Calculations on SiPtO4 in Cmmm with r2SCAN yield an electron band mass of 0.35 m_0.

With r2SCAN+D3(BJ), we obtain for Zn2AsI in I-42d an electron band mass of 0.14 m_0.

With WC, we obtain for RbNaSc2S4 in P-6m2, hexagonal an electron band mass of 0.65 m_0.

Calculations on Zn3CdS2Se2 in Cm, monoclinic with r2SCAN yield an electron band mass of 0.15 m_0.

Calculations on NaLi2AsBr6 in R-3, rhombohedral with r2SCAN+SOC (remark: doubtful) yield an electron band mass of 2.64 m_0.

With HLE17, we obtain for In2Ga2TeSeS2 in Cm an electron band mass of 0.21 m_0.

With HISS, we obtain for LiIBr2 in P63/mmc, hexagonal an electron band mass of 0.36 m_0.

With PBEsol, we obtain for Sr2Bi2S5 in C2/m, monoclinic an electron band mass of 0.36 m_0.

Calculations on GaAlNP in Cc with PBEsol (remark: doubtful) yield an electron band mass of 0.33 m_0.

Calculations on Y2SnSe4 in C2/m, monoclinic with PBEsol (remark: doubtful) yield an electron band mass of 0.34 m_0.

Calculations on Cd3HgZn3Se7 in R3m with r2SCAN yield an electron band mass of 0.08 m_0.

With PBEsol, we obtain for Li2MgGeS2Se2 in C2, monoclinic (remark: doubtful) an electron band mass of 0.29 m_0.